Computed values

Ti5N [C2/c] by r²SCAN+rVV10 => energy of formation -0.74 eV per atom
SnGe2SeTe2 [Cm], (010) face, 8.4 Å film by LAK (remark: doubtful: it includes the strain energy of another functional's geometry) => surface energy 0.03 J/m²
Ir3PtGe4 [Pm], Vac_Pt^{0}, 32-atom cell, from the pure elements by r²SCAN+D3(BJ) (remark: doubtful: it includes the strain energy of another functional's geometry) => defect formation energy 1.77 eV
Mg2Y3Al [P-3m1] by GGA-PBEsol => density of states within about 0.4 eV of the Fermi level 0.871 states/eV per atom
MgLa2SnO6 [R-3], Ba_La, 1 in 6 by HSE => calculated widest gap near the Fermi level 5.331 eV, calculated gap between filled and empty levels 0.000 eV, net spin moment of the cell 1 μB, largest spin moment on one atom 0.212 μB
Li2SnF6 [P4_2/mnm], H_i^{0}, 36-atom cell by r²SCAN => calculated widest gap near the Fermi level 4.546 eV, calculated gap between filled and empty levels 0.000 eV
La3GaO [C2/m], Vac_O^{0}, 30-atom cell by r²SCAN => density of states within about 0.4 eV of the Fermi level 0.898 states/eV per atom
RbZn4P3 [R-3m], neutral P vacancy (4-fold site), 32-atom cell by LDA (remark: doubtful: the moment doesn't fit the electron count, so bands are partly filled on this k-mesh) => net spin moment of the cell 0.555 μB, largest spin moment on one atom 0.146 μB
Pd2AuSnSb [P3m1], Al_Sn, 1 in 6 by r²SCAN+rVV10+SOC (remark: doubtful: it includes the strain energy of another functional's geometry) => substitution energy -0.81 eV
HfTiAu10Zn8 [I4/mmm] by GGA-PBEsol => volume 15.8 Å³ per atom
Mg2CdZnSe4 [I-42m], As_Se, 1 in 16 by MACE-MPA-0 (machine-learned potential) => substitution energy 1.69 eV
tetragonal SrCuO2, Re_Sr, 1 in 8 by HSE (remark: doubtful) => net spin moment of the cell 3.762 μB
ordered MgSe0.25Te0.75 [R3m], (11-20) face, 11.2 Å film by PBEsol+D3(BJ) => electron affinity 3.27 eV
GdPd2Ga2Si [Cmmm] by HSE => density of states within about 0.4 eV of the Fermi level 0.231 states/eV per atom, spin polarisation near the Fermi level -3.78 %, shear modulus (Hill average) 66.13 GPa, Young's modulus (Hill average) 169.2 GPa, largest spin moment on one atom 7.106 μB, Poisson's ratio (Hill average) 0.280
Ta4C2SiGe [P-6m2], neutral C vacancy, 32-atom cell, from the pure elements by r²SCAN+SOC (remark: doubtful: it includes the strain energy of another functional's geometry) => defect formation energy 2.26 eV
Pt6Cu5Sb [Immm] by r²SCAN => volume 14.2 Å³ per atom